According to r2SCAN, a H_i center in Ni5RuPt4 (space group Cmmm) has a binding energy of a single interstitial H atom of -0.19 eV, a volume change on inserting one H atom of 1.3 Å^3, a change in total cell magnetisation on addition of one hydrogen atom of -1.22 μ_B and a drop in the cell's total magnetization with one H atom added of 1.22 μ_B.